r2SCAN+rVV10 gives a vacuum-separated ZrO2 (111) slab containing 6 cation planes and constructed from the non-centrosymmetric orthorhombic structure (space group Pca2_1) (uncapped clean surfaces, c-axis polar) (remark: not checked against measurements) a mean d(M–O_2c) at the P⁻ surface of 2.00 angstrom, a mean Bader charge on O atoms coordinated to 2 cations on the negatively poled surface of -1.25 e, a mean d(M–O_3c) at the P⁻ surface of 2.15 angstrom, a mean Bader charge on O atoms coordinated to 3 cations on the negatively poled surface of -1.34 e, a mean d(M–O_4c) at the P⁻ surface of 2.21 angstrom and a mean Bader charge on O atoms coordinated to 4 cations on the negatively poled surface of -1.34 e.

r2SCAN+rVV10 predicts that a free-standing (010) film of 7 cation layers cut from polar orthorhombic (Pca21) HfO2 (polar axis c, bare) (remark: not checked against measurements) has a mean bond length of oxygen with 2 cation neighbours on the face of higher vacuum level E_vac of 1.98 angstrom, a Bader charge averaged over O atoms bound to 2 cations on the face of higher vacuum level of -1.23 e, a mean bond length of oxygen with 4 cation neighbours on the face of higher vacuum level E_vac of 2.21 angstrom and a Bader charge averaged over O atoms bound to 4 cations on the face of higher vacuum level of -1.36 e.

r2SCAN+rVV10 gives an isolated slab with 3 metal-atom layers built from bulk P21/c Hf0.5Zr0.5O2 in the (010) orientation (alternating Hf/Zr atomic layers, clean surfaces) (remark: not checked against measurements; it may have no barrier to the lower form; only metastable) a mean cation–O bond length for 2-coordinate O on the lower-vacuum-level side of 1.97 angstrom, an average QTAIM atomic charge of O coordinated to 2 cations at the surface with the lower vacuum level of -1.23 e, a mean cation–O bond length for 3-coordinate O on the lower-vacuum-level side of 2.12 angstrom and an average QTAIM atomic charge of O coordinated to 3 cations at the surface with the lower vacuum level of -1.34 e.

r2SCAN+rVV10 gives a (001) slab in vacuum with 2 cation layers cleaved from bulk α-PbO2-type TiO2 (space group Pbcn) (4.5 x 5.5 x 4.9 Å reference cell for hkl, uncovered surfaces) (remark: not checked against measurements; the film left that phase as it relaxed, and what it became depends on the search) an avg. bond length of surface O (CN = 2) of 1.82 angstrom, a mean Bader charge of 2-coordinate oxygen at the surface of -1.09 e, an avg. bond length of surface O (CN = 3) of 2.00 angstrom and a mean Bader charge of 3-coordinate oxygen at the surface of -1.19 e.